Calculated properties

| Crystal | Symmetry | Case | Method | Remark | net p-electron spin within the atom's projector augmented-wave sphere [electrons] |
|---|---|---|---|---|---|
| tetragonal strontium titanate | I4/mcm | V_Ti center, charge -3, spin 1/2, about C1 symmetry, nucleus: O with 1 Ti at 1.94 Å and 4 Sr at 2.44 to 3.05 Å, with the most spin | DFT-HSE06 | this charge is never the stable one; some of the distortion may be the host's own | 0.592 |
| 2H-aluminum nitride | - | (H_i + H_i) complex, charge -1, spin 1/2, about C3v symmetry, nucleus: N with 4 Al at 1.84 to 1.92 Å, 2.14 Å from the atom with the most spin, mean of 3 alike | DFT-HSE06 | this charge is never the stable one | 0.061 |